- a-Ga-Zn-O (cation ratio Ga:Zn = 1:5), Zn atom (neighbours O at 1.93, 2.08 and 2.09 Å; H at 1.63 and 2.19 Å; nearest metal Zn at 2.72 Å; 1.63 Å from the defect) at an O vacancy holding two H (charge 0; as two H on metals; the missing O was bonded to 4 Zn; nearest metals Zn at 2.0 Å, Zn at 2.1 Å, Zn at 2.4 Å, Zn at 2.8 Å and Zn at 2.9 Å): LAK on r²SCAN geometries (remark: such values missed their lab check; a learned potential made the glass; includes a lasting rearrangement of the glass) ⁶⁷Zn quadrupolar coupling constant C_Q -22.4 MHz, quadrupolar asymmetry 0.77